BaNbP$_{2}$O$_{8}$ in C2/m, #12 / WC (remark: doubtful: a missing or small moment may come from starting with too little spin, or none) / density of states within about 0.4 eV of the Fermi level 0.485 states/eV per atom
Au$_{4}$In$_{2}$Sn$_{3}$BiSb$_{2}$ in I-42m, #121 / MS1 / density of states within about 0.4 eV of the Fermi level 0.405 states/eV per atom
Co$_{6}$Zn$_{3}$Si$_{2}$Ge in Cmmm, #65, +2% equibiaxial strain in (001) / HSE06 hybrid DFT / density of states within about 0.4 eV of the Fermi level 0.343 states/eV per atom / energy relative to the unstrained cell 9.131 meV/atom / mean in-plane stress, positive in tension 6.519 GPa
Sr$_{2}$CaIn$_{3}$Bi$_{6}$ in C2/m, #12 / HSE06 hybrid DFT / density of states within about 0.4 eV of the Fermi level 0.386 states/eV per atom
ordered AuIn$_{0.75}$Ga$_{0.25}$O$_{2}$ in P-3m1, #164 / DFT (PBEsol) / density of states within about 0.4 eV of the Fermi level 0.178 states/eV per atom / shear modulus (Hill average) 36.52 GPa / Young's modulus (Hill average) 100.9 GPa / elastic constant C11 174.8 GPa / elastic constant C12 89.13 GPa / elastic constant C13 116.5 GPa
Au$_{6}$Sb$_{3}$Te$_{2}$Se in Cm, #8 / DFT (PBEsol) / density of states within about 0.4 eV of the Fermi level 0.419 states/eV per atom / highest zone-centre vibration of the computed cell 151.4 cm⁻¹ / energy of mixing from Au2SbTe and Au2SbSe in the R3m structure 4.047 meV/atom
ordered CaGe$_{2}$As$_{0.5}$P$_{1.5}$ in Pm, #6 / SCAN+rVV10 / density of states within about 0.4 eV of the Fermi level 0.085 states/eV per atom
ordered WRuGe$_{0.5}$Si$_{3.5}$ in P4mm, #99 / r2SCAN meta-GGA / density of states within about 0.4 eV of the Fermi level 0.360 states/eV per atom / spin polarisation near the Fermi level -17.08 % / largest spin moment on one atom 0.164 μB
InGa2P2Sb in Cm / r2SCAN meta-GGA / density of states within about 0.4 eV of the Fermi level 0.045 states/eV per atom
ordered Ba$_{0.5}$Ca$_{0.5}$Mo$_{2}$O$_{4}$ in Amm2, #38 / r²SCAN+SOC / density of states within about 0.4 eV of the Fermi level 0.303 states/eV per atom
LaCeIr$_{2}$Ga$_{6}$ in Amm2, #38 / HISS / density of states within about 0.4 eV of the Fermi level 0.524 states/eV per atom
ZnHf$_{2}$In$_{3}$ in P2/m, #10 / r2SCAN meta-GGA / density of states within about 0.4 eV of the Fermi level 0.361 states/eV per atom / highest zone-centre vibration of the computed cell 184.6 cm⁻¹